With DFT-HSE06, we obtain for rhombohedral ordered AlP₀.₅Sb₀.₅ in R3m a minimum optical phonon frequency ω_min at the Γ point (imaginary modes negative) of 47.45 cm-1.